With r2SCAN meta-GGA, we obtain for a dilute Sr solute in HoMn4Al8 [I4/mmm] (remark: it replaces Ho) a heat of solution at saturation of 0.74 eV and a change of volume of 10.7 Å³ per solute atom.